DFT-r2SCAN run on amorphous oxide of Ga and Zn in the atomic ratio 1:2, Zn atom (neighbours O at 1.93, 1.93 and 1.99 Å; H at 1.70 Å; nearest metal Ga at 2.95 Å; 1.7 Å from the defect) at interstitial H (charge -1; as H on metal; nearest metals Zn at 1.7 Å, Ga at 1.7 Å, Ga at 2.7 Å, Zn at 2.8 Å and Zn at 3.1 Å) (remark: such values missed their lab check; a learned potential made the glass; usually not the lowest form at this charge) finished: ⁶⁷Zn quadrupole coupling constant (C_Q) = 15.4 MHz, quadrupolar asymmetry parameter ηQ = 0.64
LAK on r²SCAN geometries run on amorphous oxide of Ga and Zn in the atomic ratio 1:5, Zn atom (bonded to 4 O; 3.17 Å from the defect) at an O vacancy (charge +2; the missing O was bonded to 1 Ga and 2 Zn; nearest metals Ga at 1.8 Å, Zn at 2.1 Å, Zn at 2.5 Å, Zn at 3.2 Å and Zn at 3.6 Å) (remark: such values missed their lab check; a learned potential made the glass) finished: ⁶⁷Zn quadrupole coupling constant (C_Q) = -23.3 MHz
DFT-r2SCAN run on amorphous In-Zn oxide (In:Zn = 1:2), Zn atom (bonded to 4 O; 3.82 Å from the defect) at an O vacancy with one H 2.6 Å away (charge -1; as H on metal; the missing O was bonded to 2 In and 1 Zn; the metals nearest to the vacant site are Zn at 1.7 Å, In at 1.7 Å, In at 1.9 Å, In at 3.2 Å and Zn at 3.7 Å) (remark: such values missed their lab check; a learned potential made the glass; metals trap two of the electrons, and in HSE06 such forms are almost never as stable as charge +1) finished: ⁶⁷Zn quadrupole coupling constant (C_Q) = -20.3 MHz, quadrupolar asymmetry parameter ηQ = 0.57
LAK on r²SCAN geometries run on amorphous oxide of In and Zn in the atomic ratio 1:5, Zn atom (bonded to 4 O; 2.95 Å from the defect) at an O vacancy holding one H (charge +1; as H on metal; the missing O was bonded to 2 In and 1 Zn; nearest metals Zn at 2.0 Å, In at 2.1 Å, In at 2.5 Å, Zn at 2.8 Å and Zn at 3.2 Å) (remark: such values missed their lab check; a learned potential made the glass) finished: ⁶⁷Zn quadrupole coupling constant (C_Q) = 35.7 MHz
LAK on r²SCAN geometries run on amorphous Ga-Zn oxide (Ga:Zn = 1:1), Zn atom (bonded to 4 O; 3.74 Å from the defect) at an O vacancy holding one H (charge +1; as H on metal; the missing O was bonded to 2 Ga and 1 Zn; nearest metals Ga at 1.8 Å, Ga at 2.7 Å, Zn at 3.0 Å, Zn at 3.5 Å and Ga at 3.6 Å) (remark: such values missed their lab check; a learned potential made the glass; the sign means little, as η is near 1) finished: ⁶⁷Zn quadrupole coupling constant (C_Q) = -19.0 MHz